{"compound": "defective α-AlF₃(011̄2) surface with one AlF₃ added as an ad-unit", "system": "reaction Al(C2H5)* + F* + C2H6(g) → Al(C2H5)2* + HF(g) at the added Al atom (originally bonded to 5 F), 1.92 nm² cell", "method": "RPBE//r2SCAN+rVV10", "remark": "not checked against measurements; a state may be metastable", "energy change on ligand uptake [eV]": 2.52}
{"compound": "fluorinated α-Al2O3(0001), with 15.3 F per nm²", "system": "reaction AlH2* + F* + H2(g) → AlH3* + HF(g) at a top Al atom (originally bonded to 3 O and 3 F), 1.37 nm² cell", "method": "RPBE//r2SCAN+rVV10", "remark": "not checked against measurements", "energy change on ligand uptake [eV]": 1.71}
{"compound": "Cl-covered monoclinic HfO₂(1̄11), 9.2 Cl atoms/nm²", "system": "reaction HfI* + Cl* + HI(g) → HfI2* + HCl(g) at a top Hf atom (originally bonded to 4 O and 3 Cl), 1.31 nm² cell", "method": "rev-vdW-DF2//r2SCAN+rVV10", "remark": "not checked against measurements; includes the strain of a crowded layer; may include a rearrangement of the surface", "energy change on ligand uptake [eV]": 0.19}
{"compound": "HfF₄ in the amorphous phase", "system": "reaction HfI2* + F* + HI(g) → HfI3* + HF(g) at a top Hf atom (originally bonded to 6 F), 1.39 nm² cell", "method": "ωB97M-V//r2SCAN+rVV10", "remark": "not checked against measurements; a state may be metastable; one site of one small amorphous model", "energy change on ligand uptake [eV]": 0.60}
{"compound": "ZnF2(110)", "system": "reaction Zn* + F* + Si(CH3)3(OCH3)(g) → Zn(OCH3)* + SiF(CH3)3(g) at a top Zn atom (originally bonded to 5 F), 1.65 nm² cell", "method": "r2SCAN+rVV10", "remark": "not checked against measurements", "energy change on ligand uptake [eV]": -0.52}
{"compound": "MgCl2(10-14)", "system": "reaction Mg(Me2amd)* + Cl* + H(Me2amd)(g) → Mg(Me2amd)2* + HCl(g) (Me2amd = N,N'-dimethylacetamidinate) at a top Mg atom (originally bonded to 5 Cl), 1.56 nm² cell", "method": "rev-vdW-DF2//r2SCAN+rVV10", "remark": "not checked against measurements", "energy change on ligand uptake [eV]": 0.46}
{"compound": "GaF3(01-12) at its fivefold site", "system": "reaction Ga(OCH3)2* + F* + Si(CH3)3(OCH3)(g) → Ga(OCH3)3* + SiF(CH3)3(g) at a top Ga atom (originally bonded to 5 F), 2.01 nm² cell", "method": "r2SCAN+rVV10", "remark": "not checked against measurements; a state may be metastable", "energy change on ligand uptake [eV]": 0.01}
{"compound": "NiCl₂(101̄4) with a single NiCl₂ unit added", "system": "reaction Ni(acac)* + Cl* + Hacac(g) → Ni(acac)2* + HCl(g) at the added Ni atom (originally bonded to 4 Cl), 1.44 nm² cell", "method": "ωB97M-V//r2SCAN+rVV10", "remark": "not checked against measurements", "energy change on ligand uptake [eV]": -0.36}
{"compound": "fluorinated (1̄11)-oriented slab of monoclinic ZrO₂ with 18.0 × 10¹⁴ fluorine atoms per cm²", "system": "reaction Zr(OCH3)2* + F* + CH3OH(g) → Zr(OCH3)3* + HF(g) at a top Zr atom (originally bonded to already come out onto the surface, 6.4 Å from its site, and has 6 F), in a rebuilt form of the surface, 1.33 nm² cell", "method": "ωB97M-V//r2SCAN+rVV10", "remark": "not checked against measurements; includes a rearrangement of the surface; the surface has many rebuilt forms, and lower ones may exist; the surface is metastable, as it has a lower form", "energy change on ligand uptake [eV]": 0.22}
{"compound": "fluorinated β-Ga2O3(010), with 11.6 F per nm²", "system": "reaction Ga* + N2H4(g) → Ga(N2H4)* at a top Ga atom (originally bonded to 3 F and 2 O), 1.37 nm² cell", "method": "RPBE//r2SCAN+rVV10", "remark": "not checked against measurements; the surface is metastable, as it has a lower form", "energy change on ligand uptake [eV]": -1.38}
{"compound": "HfF₄(100) facet", "system": "reaction HfH3* + F* + H2(g) → HfH4* + HF(g) at a top Hf atom (originally bonded to 6 F), 1.52 nm² cell", "method": "rev-vdW-DF2//r2SCAN+rVV10", "remark": "not checked against measurements", "energy change on ligand uptake [eV]": 2.00}
{"compound": "CoCl₂(101̄4) facet", "system": "reaction Co* + Cl* + Hacac(g) → Co(acac)* + HCl(g) at a top Co atom (originally bonded to 5 Cl), 1.49 nm² cell", "method": "HSE06-D3(BJ)//r2SCAN+rVV10", "remark": "not checked against measurements", "energy change on ligand uptake [eV]": 0.31}
{"compound": "bare (1̄11) surface of monoclinic ZrO₂", "system": "reaction Zr* + Hhfac(g) → Zr(hfac)* + H* (on O) at a top Zr atom (originally bonded to 6 O), 1.33 nm² cell", "method": "RPBE//r2SCAN+rVV10", "remark": "not checked against measurements", "energy change on ligand uptake [eV]": -0.78}
{"compound": "clean bixbyite In₂O₃(111)", "system": "reaction InCl3* + en(g) → InCl3(en)* (en = ethylenediamine) at a top In atom (originally bonded to 5 O), 1.78 nm² cell", "method": "r2SCAN+rVV10", "remark": "not checked against measurements; a state may be metastable; the last uptake includes an O atom's return to its site", "energy change on ligand uptake [eV]": -2.30}
{"compound": "InF₃(011̄2) facet", "system": "reaction In(OCH3)2* + F* + CH3OH(g) → In(OCH3)3* + HF(g) at a top In atom (originally bonded to 6 F), 1.17 nm² cell", "method": "HSE06-D3(BJ)//r2SCAN+rVV10", "remark": "not checked against measurements", "energy change on ligand uptake [eV]": 0.29}
{"compound": "LaF3(0001)", "system": "reaction La(CO)* + CO(g) → La(CO)2* at a top La atom (originally bonded to 9 F), 1.33 nm² cell", "method": "rev-vdW-DF2//r2SCAN+rVV10", "remark": "not checked against measurements; a state may be metastable", "energy change on ligand uptake [eV]": 2.39}